First-principles data

Within WC, hexagonal close-packed yttrium is found to have a DOS within ~0.2 eV of E<sub>F</sub> of 1.993 states/eV per atom and an average band velocity magnitude at E<sub>F</sub> of 2.559 10⁵ m/s.

Within GW (G₀W₀@PBE), h-magnesium oxide [No. 194] is found to have a calculated direct band gap of 5.642 eV. Experimentally, MgO (Fm-3m) has a band gap of 7.7 eV (approximate).

Within r²SCAN+rVV10, Sc2PbZrO6 [Pmn21] is found to have a reciprocal of the direction-averaged inverse hole effective mass of 1.918 mₑ.

Ge<sub>2</sub>O<sub>6</sub>TaY [No. 225] was studied in MACE-MPA-0 (machine-learned potential), where its atomic volume equals 15 Å3/atom.